HSE06+D3(BJ) run on Mo2Se3Te (P-6m2) finished: atomic volume = 19.8 A^3/atom
r2SCAN+rVV10 run on TiCr2CN2 (P3m1) finished: computed band gap = 0.00 eV
DD-r2SCANH run on BaGaAlSe4 (P4/nbm) finished: computed band gap = 3.53 eV
HSE06+D3 run on ScAlCl6 (C2) finished: crystallographic density Dx = 2.354 g/cm³, nearest-neighbor distance averaged over all atoms = 2.346 Å, unit-cell parameter a = 6.197 Å, lattice parameter b = 10.73 Å, unit cell dimension c = 6.376 Å, conventional unit cell angle β = 108.7 degrees
DFT-r2SCAN run on Hf3Pd (P4/mmm) finished: electrical resistivity at 300 K = 44.8 μΩ·cm
PET-MAD-S 1.6 (machine-learned potential) run on Zr4Ta4SiGe3 (Amm2) finished: atomic volume = 18.6 A^3/atom
DFT-PBEsol run on CsCl-type MnRh, ε_biax = +2.4% in the (110) plane, all other strains zero finished: frequency of the lowest Γ-point optical mode (negative values denote imaginary frequencies) = 198.6 1/cm
DFT-r2SCAN run on CuGa7 (Fm-3m) finished: frequency of the lowest Γ-point optical mode (negative values denote imaginary frequencies) = -26.01 1/cm
DFT-r2SCAN run on LaHfBiO6 (P312) finished: computed Eg^dir = 2.601 eV
AM05 run on LiNbO3-type zinc metatitanate finished: computed Eg^dir = 2.997 eV; vs measured: ZnTiO3 (R-3): band gap = 3.06 eV
DFT-PBEsol run on calcium iodide (P-62m) (remark: without LO-TO splitting) finished: highest-frequency Γ mode without LO–TO splitting = 152 1/cm
SevenNet-l3i5 (machine-learned potential) run on YLaNi4Ga2 (P-6m2) finished: bulk modulus B = 98 GPa